Simulation summary

PET-OMat-S (machine-learned potential) predicts that Fe<sub>4</sub>As<sub>4</sub>Sb<sub>3</sub>P in Cm, No. 8 has a modulus of rigidity (Hill average) of 74.29 GPa, a Young's modulus (Voigt–Reuss–Hill average) of 183.5 GPa, a frequency of the highest optical mode at Γ in the computed cell of 361.2 1/cm, an alloy formation enthalpy from the P2/m parent compounds FeAsP and FeAsSb of -3.953 meV per atom, a ν<sub>H</sub> of 0.235 and a longitudinal wave velocity of the polycrystalline aggregate of 5.325 km s⁻¹.

RS-DDH predicts that Na on the Mg site in magnesium aluminium oxide in Cmcm, No. 63 (1 of 6 replaced) has a calculated widest DOS gap near the Fermi level E<sub>F</sub> of 5.885 eV, a calculated occupied-unoccupied gap of 1.511 eV, a total magnetization of the cell of 1 Bohr magnetons and a highest spin magnetic moment among all atomic sites of 0.359 Bohr magnetons.

N12-SX gives the (110) facet of Hg<sub>2</sub>STe in I-42d, No. 122 (slab thickness = 6.6 Å) an electron affinity χ of 3.9 eV.

r2SCAN gives Hf on the Sc site (11-fold site) in RuSc<sub>6</sub>P<sub>2</sub> in P31m, No. 157 (1 of 18 replaced) a substitution energy E<sub>sub</sub> of 0.3 eV.

PBEsol gives a neutral Y interstitial in YPtSi in Pnma (24-atom cell) an average DOS within approximately ±0.4 eV of the Fermi level of 0.403 states/eV per atom.

TM predicts that neutral Ru on the Au site in Au<sub>2</sub>RuY<sub>3</sub> in P4/mmm, No. 123 (24-atom supercell, elemental reference states) (remark: doubtful: it includes the strain energy of another functional's geometry) has a formation energy E<sub>f</sub> of 1.1 eV.

rVV10 gives Zr4TaS10 in C2/m a bulk modulus B of 41 GPa.

MACE-MPA-0 (machine-learned potential) gives AlAgMg<sub>2</sub>Se<sub>4</sub> in I-42m, No. 121 a bulk modulus B of 48 GPa.

PBEsol predicts that RhNi<sub>3</sub>Co<sub>4</sub>Ru<sub>4</sub> in Fmm2, No. 42 has an average distance from Rh to its 12 nearest neighbors of 2.578 Å.

PBEsol predicts that Sn<sub>2</sub>Ag<sub>2</sub>SiGe<sub>3</sub>Te<sub>8</sub> in C2/m, No. 12 has an E<sub>f</sub> of -0.1 eV atom⁻¹.

r2SCAN+rVV10 predicts that Re on the Mn site in quadruple perovskite Mn<sub>4</sub>Cu<sub>3</sub>CaO<sub>12</sub> in Im-3, No. 204 (1 of 8 replaced) (remark: doubtful: the moment doesn't fit the electron count, so bands are partly filled on this k-mesh) has a calculated occupied-unoccupied gap of 0.000 eV.

PBEsol gives the (10-10) surface of HfRuGa in P-62m (12.1 Å film) an average DOS within approximately ±0.2 eV of the Fermi level of 0.621 states/eV per atom.

r2SCAN gives the (110) facet of HfFr<sub>4</sub>Te<sub>4</sub> in I-42m, No. 121 (slab thickness = 10.9 Å) an ionization potential (IP) of 4.0 eV.

r2SCAN predicts that a neutral Pd-site vacancy (site 2 of 4) in BiPd<sub>3</sub> in Pmma, No. 51 (32 atoms per supercell) has an average outward relaxation of the first-neighbor shell around the defect of -0.031 Å and a max. displacement of host atoms of 0.051 Å.

PBEsol gives a neutral Ag-site vacancy (site 4 of 5) in Sn<sub>3</sub>InAg<sub>12</sub> in P4/mmm, No. 123 (32-atom supercell, elemental reference states) a formation energy E<sub>f</sub> of 0.6 eV.

PBEsol predicts that Cd on the Pt site (site 2 of 2) in D024 Pt<sub>3</sub>Ti (Cd doping level: 2.78%) has an average DOS within approximately ±0.4 eV of the Fermi level of 0.595 states/eV per atom.